We ran r2SCAN+rVV10 on GaBeAsTe(001) (Pmn2<sub>1</sub>) (remark: may be polar) and found that its specific surface energy is 0.62 J/m^2.
When WCrNi<sub>2</sub>O<sub>8</sub> (Amm2) is calculated with r²SCAN, the enthalpy of formation is -1.78 eV atom⁻¹.